Computed values

hybrid DFT (HSE06) predicts that interstitial H near the interface of nitrided SiO2 on 4H-SiC(11-20) (5.5 Å from interface 1 in a-SiO2, bonded to 1 O for q = +1 and to 1 Si for q = -1) (remark: one site in one model; a metastable level; its depth differs with its charge; this method missed its lab check) has a (0/-1) charge transition level above the a-SiO2 VBM of 3.86 eV and a thermodynamic transition level (0/-1), energy below the conduction band minimum of amorphous SiO2 of 3.61 eV.